We ran r2SCAN on titanium aluminum carbide (Ti2AlC) in P63/mmc (MAX phase, tensile loading along [10-10] under uniaxial-stress conditions) (remark: past the first instability in r2SCAN) and found that its shortest Ti–C bond length at peak stress among bonds present in the unstrained crystal is 2.09 angstrom, its maximum Ti–C bond length at peak stress (bonds as defined in the unstrained crystal) is 2.46 angstrom, its shortest Al–Al bond length at peak stress among bonds present in the unstrained crystal is 2.98 angstrom, its max. Al-Al interatomic distance at max. stress (zero-strain neighbor list) is 3.51 angstrom, its shortest Ti–Al bond length at peak stress among bonds present in the unstrained crystal is 2.92 angstrom and its maximum Ti–Al bond length at peak stress (bonds as defined in the unstrained crystal) is 2.95 angstrom.